Simulation summary

Task: estimate the PBEsol on HSE06 geometries result for the V_N-C_N complex in zinc-blende boron nitride (charge +1, spin 1/2, about Cs symmetry, nucleus: B with 3 N at 1.48 to 1.49 Å, 2.92 Å from the atom with the most spin, mean of 2 alike).
Answer: ¹¹B Fermi contact term A_iso 14.9 MHz, ¹¹B anisotropic hyperfine constant b (A∥ = a + 2b) 10.2 MHz, CQ(¹¹B) 3.27 MHz and ∫(ρ↑ − ρ↓) dV over the atom's Voronoi cell 0.172 electrons